DFT results

formula  space group  case  method  remark  result
amorphous HfO2 layer between (001)-oriented Ti3AlC electrodes  -  O atom (bonded to 4 Hf at 2.04 to 2.56 Å; 3.2 Å from the defect's centre; 4.5 Å into the amorphous HfO2 from the electrode's outer plane) at F on O's site (1.8 Å into the amorphous HfO2 from the electrode's outer plane) in a stack  r²SCAN ΔSCF  atoms' shifts narrowly missed their lab check; one small model of the interface; the stack's own moments are left out  O 1s core-level shift (CLS) referenced to the same atom in the defect-free cell 0.16 eV
tungsten  No. 223  silicon interstitial  RPBE on r²SCAN geometries  not checked against measurements  E_sol(Si) vs. bulk Si 4.96 eV
amorphous indium zinc oxide with an atomic In:Zn ratio of 5:1  -  O atom (bonded to 4 In; 3.43 Å from the defect) at interstitial H (charge +1; as a hydroxyl; nearest metals In at 2.4 Å, In at 2.6 Å, Zn at 2.8 Å, In at 2.8 Å and In at 2.8 Å)  r²SCAN  not checked against measurements; a learned potential made the glass; without the cell's charged background, about 0.2 eV higher per unit of positive charge; with the core hole its sign may differ  O 1s BE shift (initial state only) vs. mean O BE of the defect-free film 0.26 eV; initial-state ΔBE(O 1s) vs. the same atom without the defect 0.08 eV
In-Ga-Zn oxide (amorphous, 4:1:1 metal atomic ratio)  -  O atom (bonded to 2 Ga and 1 Zn; to 2 Ga and 2 Zn without the defect; 3.95 Å from the defect) at interstitial H (charge -1; as a hydroxyl; nearest metals Ga at 2.5 Å, Ga at 2.5 Å, In at 2.6 Å, In at 2.7 Å and In at 2.8 Å)  LAK on r²SCAN geometries  such values missed their lab check; a learned potential made the glass; the structure isn't a minimum in HSE06; metals trap two of the electrons, and in HSE06 such forms are almost never as stable as charge +1; the sign means little, as η is near 1  ¹⁷O quadrupole coupling C_Q (eQV_zz/h) 4.28 MHz
the reaction CH3CH2I* → CH2CH2I* + H* on Mo(110) precovered with 1.1 PhMe per nm²  -  1.75 nm² cell  r²SCAN+rVV10//rev-vdW-DF2  the same calculation in rev-vdW-DF2 missed its lab check on clean surfaces' barriers; the path may rise further; any barrier to entering the layer is left out; only an estimate, as no saddle converged; further bonds break past the saddle  apparent activation energy relative to the gas-phase reactant -1.34 eV
wurtzite gallium nitride  -  phosphorus-on-nitrogen substitution neighboring a nitrogen interstitial, charge +1, C1 symmetry, local vibrational mode: the highest of 6 found about its light atoms  r²SCAN  -  ν_harm(¹⁵N) − ν_harm(¹⁴N) for substitution of one N at a distance of 1.74 Å from the defect P -9.0 cm⁻¹
oxygen vacancy near the Al2O3/In0.5Ga0.5As(110) interface  -  1.1 Å into the amorphous Al2O3 from interface 1, the upper (110) face of In0.5Ga0.5As against Al2O3, total charge +1, reaction: H in the O vacancy → the vacancy + H on a nearby anion  r²SCAN  one path at one site in one model; the reactants have a lower arrangement; only H's modes are counted, with one too many at the saddle; not checked against measurements  ZPE correction to Ea,fwd with ordinary hydrogen (protium) -0.068 eV; ΔE_ZPE‡ (forward, D) -0.048 eV; zero-point vibrational energy correction to the reverse activation barrier, ordinary hydrogen (¹H) -0.149 eV; zero-point energy correction to the reverse barrier for deuterium -0.106 eV; ΔZPE of reaction for H 0.081 eV; ΔE_ZPE (reaction, D) 0.057 eV
the reactant complex of the gas-phase protolysis SnCl2 + (CH3)2NNH2 → Sn(CH3N(CH3)NH)Cl + HCl  -  singlet  ωB97X-D3(BJ)  -  scissile Sn–Cl bond distance 2.41 Å; Sn-Cl MBO (bond broken on reaction) 0.84; scissile H–N bond distance 1.02 Å; H-N MBO (bond broken on reaction) 0.97; tin–nitrogen distance for the bond that the reaction forms 2.35 Å; Sn–N Mayer BO (bond made in the reaction) 0.43
zinc blende GaN with Ca on 4.17% of the cation sites and Ge on 4.17% of the cation sites  -  stress-free, one quasi-random Ga44Ca2Ge2N48 cell  r²SCAN+rVV10  not checked against measurements  energy above the wurtzite phase 28.4 meV per formula unit
MgF2(110) facet  -  reaction Mg(OCH3)2* → Mg vacancy + Mg(OCH3)2(g) at a top Mg atom (originally bonded to 5 F), 1.58 nm² cell  rev-vdW-DF2//r²SCAN+rVV10  not checked against measurements; a state may be metastable  E_des(etch product) 5.47 eV
GaSb (F-43m) with 6.25% of the Ga atoms replaced by Si (1.1×10²¹ cm⁻³)  -  periodic array of neutral dopants, at the undoped r2SCAN+rVV10 lattice, no spin-orbit coupling  r²SCAN  not checked against measurements  change in VBM energy due to doping, with the host atom cores as reference -0.098 eV; valence-band-edge spectral weight after doping 98 %; silicon character of the valence band edge 0.7 %; host-core-aligned shift of the conduction band minimum (CBM) with doping -0.181 eV; fraction of spectral weight preserved at the conduction band edge 93 %; Si character of the CBM 5.0 %
pristine Cu(100)  -  O atom (in OH; bonded to H, and to 4 Cu of the surface) of the adsorbed product of the step H2O → OH* + H* (H2O dissociates at a bond to H), coverage 0.99 per nm²  PBEsol ΔSCF on r²SCAN+rVV10 geometries  not checked against measurements; the product may have lower forms  work-function-corrected O 1s binding energy shift vs. O with 2 bonded H neighbours in H2O vapour (Φ of the adsorbate-free surface added) -3.71 eV
wurtzite aluminum nitride  -  calcium-on-aluminum substitution neighboring a vacancy on the nitrogen sublattice, in its lowest form at each charge  DD-r²SCAN  not checked against measurements  lowest diagonal component of the elastic dipole tensor in its principal axes, for charge state +1 and a Fermi level at the valence band edge (positive if it swells the crystal) 13.0 eV; P2 (principal elastic dipole components ordered P1 ≤ P2 ≤ P3, positive = expansive), q = +1, EF = E_VBM 15.3 eV; P1 in the +1 charge state for EF = Ev (elastic dipole principal values ordered P1 ≥ P2 ≥ P3, positive for dilatation of the crystal) 17.2 eV
gas-phase ligand-exchange TS for PtH(CH3)(CO)2 + BH3 → PtH2(CO)2 + BH2CH3  -  singlet path  ωB97X-D3(BJ)  -  forming B–C bond length 2.20 Å; B–C Mayer bond order (forming bond) 0.32
F at the Cu(111)/TaN(0001) coincidence interface with N-terminated WC-type TaN  -  one solute atom per 0.66 nm², matched at 4:3 surface cells, rotated by 30°, TaN strained by -0.6% and -0.6%  r²SCAN  this method missed its lab check; an idealized interface, with no sites tried inside the TaN; the fracture surfaces are metastable; the host has moments that may be an artifact  Rice-Wang ΔW_sep per solute, solute retained on the cleaved Cu surface (< 0 embrittling) -1.77 eV; work of separation with solute minus that without, per area (solute on the Cu side of the fracture) -0.43 J/m2
dissociation of adsorbed CH3NH into adsorbed CH3 and NH on the Al-terminated Ni2Al3(10-11) surface  -  -  rev-vdW-DF2  not checked against measurements  reaction energy relative to isolated adsorbed species, without coadsorbate interactions -0.73 eV